* amorphous InGaZnO4 of low density (4.75 g/cm³), O atom (bonded to 3 In and 1 Ga; 3.16 Å from the defect) at interstitial H (charge -1; as a hydroxyl; nearest metals In at 2.5 Å, Zn at 2.6 Å, In at 2.8 Å, Zn at 2.8 Å and Zn at 2.8 Å): r²SCAN (remark: such values missed their lab check; a learned potential made the glass; metals trap two of the electrons, and in HSE06 such forms are almost never as stable as charge +1; includes a lasting rearrangement of the glass) NQCC C_Q for ¹⁷O 3.40 MHz, quadrupole asymmetry parameter η 0.36